* pristine Cu(111), one impact of a neutral 25 eV Xe atom, at normal incidence, aiming point 0.1 Å from the highest Cu atom, line of incidence 0.10 Å from surface Cu and 1.36 Å from Cu at a depth of 2.1 Å, substrate at 0 K, depths relative to the highest substrate atom, positive into the substrate: r2SCAN molecular dynamics (remark: one trajectory, not a mean) substrate kinetic energy Ek at 579.8 fs 2.75 eV